Simulation summary

[BLYP] Ca3GeO5 [P-43m]: direction-averaged hole mass mh (harmonic mean) = 2.197 m_e, GH = 23.21 GPa, isotropic Young's modulus in the Voigt–Reuss–Hill (VRH) scheme = 64.16 GPa, C11 = 112.3 GPa, C12 = 79.66 GPa
[DFT-r2SCAN] La2FeAlO6 [I4/m], -1.5% biaxial strain in the (001) plane (remark: not the ground state): volume = 11.3 Å3/atom
[r²SCAN+SOC] Ta4CN3 [Pm, monoclinic]: volume = 11.8 Å3/atom
[DFT-r2SCAN] SrBa2SO6 [Fm-3m, cubic]: static dielectric constant ε0 = 15.4
[PET-OMAD-S (machine-learned potential)] Pt2Nb [Immm, orthorhombic], [100]–[001] shear strain: +3%: strain energy = 3.274 meV atom⁻¹, shear stress σs = 2.231 GPa
[mTASK] ZnMgGeSe4 [I-4, tetragonal], lattice fixed to that of ZnCdGeSe4: calculated band gap = 3.09 eV
[BEEF-vdW] RuAsTe [P21/c, monoclinic], [100]–[010] shear strain: +5.4% (remark: without LO-TO splitting): highest phonon wavenumber at q = 0 (without LO–TO splitting) = 289 cm-1
[DFT-HSE06] Cs4TlI4Cl [I4], +0.8% uniaxial strain along [100]: cell length c = 7.770 Å, density = 3.885 g cm⁻³, mean nearest-neighbour (NN) spacing = 3.461 Å, minimum first-shell distance around Tl = 3.004 Å, longest Tl bond length in the first coordination shell = 3.004 Å, average transverse strain = -0.195 %
[DFT-HSE06] EuMg2As2 [P-3m1, trigonal], (0001)-plane biaxial strain: -0.5%: lowest zone-center optical phonon frequency (negative if imaginary) = 95.21 cm-1
[DFT-PBEsol] Pd5MnP [P4/mmm, tetragonal]: formation energy per atom = -0.43 eV atom⁻¹
[WC] Heusler Fe2MnSi: magnetization M = 0.75 μ_B/atom [experiment: saturation moment per atom 0.44 μB (L21, spontaneous magnetisation at 4.2 or 5 K)]
[DFT-HSE06] LaBa3 [Fm-3m, cubic]: calculated band gap = 0.00 eV
[HSE12s] BiCdCs [P4/nmm, tetragonal], [100]–[001] shear strain: +5.4%: density of states within about 0.2 eV of the Fermi energy = 0.061 states/eV per atom, strain energy = 2.095 meV atom⁻¹, shear stress σs = 0.320 GPa
[r²SCAN+D3(BJ)] GaAlO2Cl2 [Pmm2, orthorhombic]: electron effective mass = 0.44 m_e
[SevenNet-0 (machine-learned potential)] SnGaRh6Ca2Ge2 [P-6m2, hexagonal] (remark: doubtful: the cell and its end members may not have kept one structure): E_mix (ref. CaRh3GaGe and CaRh3SnGe, both P-6m2) = -3.549 meV atom⁻¹
[DFT-PBEsol] PdCeSb [P63/mmc, hexagonal] (remark: without LO-TO splitting): highest phonon wavenumber at q = 0 (without LO–TO splitting) = 201 cm-1
[DFT-HSE06] ZnCd2MgO4 [Pm, monoclinic]: a = 5.470 Å, unit-cell edge length b = 3.403 Å, cell length c = 5.988 Å, density = 5.639 g cm⁻³, mean nearest-neighbour (NN) spacing = 2.027 Å, cell angle beta (conventional cell) = 90.05 deg
[PET-OMAD-S (machine-learned potential)] GaPt2Mg4Si [P-6m2, hexagonal]: C44 = 47.44 GPa, Poisson's ratio from the Hill-averaged bulk and shear moduli = 0.265, polycrystalline P-wave velocity = 4.821 km/s, polycrystalline transverse sound velocity = 2.725 km/s, Debye temperature from elastic constants = 350.0 K
[r²SCAN+rVV10] Hf2ZrTi3N6 [C2/m], at 3 GPa: volume = 10.5 Å3/atom
[DFT-r2SCAN] AlGaAu2O4 [Pnnm, orthorhombic]: volume = 11.6 Å3/atom
[MACE-MPA-0 (machine-learned potential)] MgInZr8Au2 [I4/mmm]: volume = 22.0 Å3/atom
[GFN1-xTB (tight binding)] silicon carbide [Imm2, orthorhombic], (010)-plane biaxial strain: +0.75%: strain energy = 1.671 meV atom⁻¹, mean in-plane stress (negative in compression) = 3.049 GPa
[HISS] PdPtFe2 [P4/mmm, tetragonal], (001)-plane biaxial strain: +1.6% (remark: doubtful: it relaxed to a cell whose proportions differ from the given one's by over 8%; without LO-TO splitting): highest phonon wavenumber at q = 0 (without LO–TO splitting) = 218 cm-1
[HSE12s] PbCs2Cl2At2 [I4/mmm, tetragonal]: volume = 46.2 Å3/atom
[optB88-vdW] InCuSiS4 [I-4, tetragonal]: C33 = 64.71 GPa, C44 = 28.29 GPa, Poisson's ratio from the Hill-averaged bulk and shear moduli = 0.303, polycrystalline P-wave velocity = 4.446 km/s, polycrystalline transverse sound velocity = 2.364 km/s, Debye temperature from elastic constants = 280.2 K
[WC] Bi2O2ClI [P4mm, tetragonal]: calculated minimum direct band gap = 1.988 eV
[HSE06+D3(BJ)] Bi4Te4SeS [P2/m, monoclinic]: bulk modulus = 43 GPa
[DFT-HSE06] full-Heusler AlFe2Nb [Fm-3m, cubic], (110)-plane biaxial strain: +2%: calculated minimum direct band gap = 0.869 eV, strain energy = 15.10 meV atom⁻¹, mean in-plane stress (negative in compression) = 9.519 GPa
[DFT-HSE06] GaCu2La [R-3m, rhombohedral]: density of states within about 0.2 eV of the Fermi energy = 0.475 states/eV per atom, average vF = 5.596 10⁵ m/s, GH = 30.03 GPa, isotropic Young's modulus in the Voigt–Reuss–Hill (VRH) scheme = 79.17 GPa, C11 = 141.3 GPa, C12 = 50.17 GPa
[DFT-HSE06] Sn2S2SeTe [P3m1, trigonal] (remark: doubtful: it includes the strain energy of another functional's geometry): formation energy per atom = -0.27 eV atom⁻¹
[DFT-HSE06] Au4Nb [I4/m, tetragonal] (remark: without LO-TO splitting): highest phonon wavenumber at q = 0 (without LO–TO splitting) = 164 cm-1
[SCAN+rVV10] AlZr3CN [P-3m1, trigonal]: density of states within about 0.4 eV of the Fermi energy = 0.368 states/eV per atom